Computed values

Al2SrGe2 (I4/mmm) was studied in DFT-r2SCAN, where its atomic volume equals 22 Å^3/atom.
Ti4Cu4La4Ba4O23 (P4/mmm) was studied in DFT-r2SCAN, where its largest atomic magnetic moment equals 0.54 μ_B, its saturation magnetisation μ_0M_s equals 0.00 T, its absolute spin polarisation at the Fermi level equals 0.00 % and its energy advantage of parallel spin alignment over the best alternative arrangement equals -36.7 meV per magnetic atom.
The (021) surface of Sc4Cs2O7 (Cmc21) was studied in r2SCAN+rVV10, where its surface energy equals 0.9 J/m^2.
Within a learned potential (on structures that it relaxed and DFT didn't), La2BaO4 (Cmcm) (ion: Cu, by: interstitial, directions: 1) is found to have an E_m (Cu_i, lowest-barrier path, MLIP) of 2.24 eV.
Within DFT-HSE06, V2Al3Y3O12 (Ia-3d) (remark: the magnetic order is undecided) is found to have a total magnetic moment per atom of 0.2 μ_B/atom.
CrOF (P-3) was studied in the RPA on formation and cohesion (on r2SCAN's orbitals) (remark: from antiferromagnetic bcc Cr, O2 molecules and F2 molecules), where its RPA formation energy equals -2.49 eV atom⁻¹.
Within DFT-HSE06, Be3Ag2O4 (R-3m) is found to have a calculated band gap E_g of 2.7 eV.
Within DFT-r2SCAN, Ni15Zr6Si7 (R3m) (non-spin-polarized) is found to have a calculated band gap E_g of 0.0 eV.
BaVReO7 (P21) was studied in DFT-r2SCAN, where its ΔH_f equals -2.5 eV atom⁻¹.
Within rev-vdW-DF2, KSb4I12Br7Cl24 (P1) is found to have an atomic volume of 33 Å^3/atom.
SnZr3C (Pm-3m) was studied in r2SCAN, with faces that a learned potential relaxed and DFT didn't, where its E_f (5 nm NP, from slabs relaxed by MLIP, not DFT) equals -0.341 eV atom⁻¹.
ZrCuSiAs-type ZnLaAsO was studied in r2SCAN+rVV10, where its ΔH_f equals -2.1 eV atom⁻¹.
V6Sr10O25 (P-6) was studied in derived from HSE06, and from the study of self-trapping (r2SCAN, with the carrier's self-interaction removed), with any spin-orbit correction, where its calculated conduction band minimum relative to the small hole polaron level, with any spin-orbit correction to E_g equals 1.85 eV.
Within DFT-r2SCAN, Sr2GeNbO6 (Fm-3m) is found to have a ΔH_f of -2.7 eV atom⁻¹.
MgY2Po4 (Pnma) was studied in r2SCAN+rVV10, where its ΔH_f equals -1.1 eV atom⁻¹.
AlZn2LiS4 (Pmn21) was studied in DFT-r2SCAN, where its calculated min. direct gap equals 3.56 eV.
La3Si2 (P4/mbm) was studied in DFT-r2SCAN, where its shear modulus G equals 31 GPa and its modulus of elasticity equals 80 GPa.
Within DFT-r2SCAN, Sn3I4Br2 (Fdd2) is found to have a B_0 of 5 GPa.
The (201) surface of Bi2Y2O (C2/m) was studied in r2SCAN+rVV10, where its surface energy equals 0.8 J/m^2.
Within DFT-r2SCAN, Y3Ir3Si (C2/m) is found to have an atomic volume of 20 Å^3/atom.
Ti5Tl2O11 (P21/m) was studied in r2SCAN+U, where its atomic volume equals 17 Å^3/atom.
The (01-12) surface of niobium hemicarbide (Nb2C) (P-3m1) was studied in DFT-r2SCAN, where its surface energy equals 2.7 J/m^2.
The (001) surface of (C3AsN3F8)3(C3AsN3IF7) (P1) was studied in r2SCAN+rVV10, where its surface energy equals 0.1 J/m^2.
Within r2SCAN+rVV10, SrTh2SiBiSb (P3m1) is found to have a shear modulus G of 34 GPa and a modulus of elasticity of 87 GPa.
Within DFT-HSE06, ZnPdSe2 (P42/mmc) is found to have a calculated min. direct gap of 1.91 eV and a bandgap calculated with spin–orbit coupling (SOC) of 0.82 eV.
MnHfN2 (Pna21) was studied in DFT-HSE06, where its ΔH_f equals -1.2 eV atom⁻¹.
Within DFT-r2SCAN, NbKN2 (P212121) is found to have a total magnetic moment per atom of 0.0 μ_B/atom.
Within DFT-r2SCAN, TiTa4N3 (R-3m) is found to have a ΔH_f of -1.2 eV atom⁻¹.
Within DFT-r2SCAN, PdBaGe (P213) is found to have a mass density of 6.67 g/cm^3, an energy above the convex hull of competing phases of -102 meV per atom, a cohesive energy per atom of 4.16 eV atom⁻¹ and a N(E_F) of 0.22 per eV per atom.
Within r2SCAN+rVV10, the (103) surface of CO4SF2 (P42cm) is found to have a surface energy of 0.1 J/m^2.
WGd2O6 (P212121) was studied in DFT-r2SCAN, where its crystal elongation from the Wulff construction equals 1.06, its particle flatness (Wulff model) equals 1.04, its fraction of the Wulff shape covered by the predominant {hkl} family equals 41 %, its area-weighted mean surface energy from the Wulff construction equals 1.02 J/m^2, its E_f of a 5 nm nanoparticle equals -3.129 eV atom⁻¹ and its degree of sphericity of the equilibrium crystal habit equals 0.93.
Li12Hg5CdSi6O24 (Pm) was studied in DFT-r2SCAN, where its B_0 equals 89 GPa.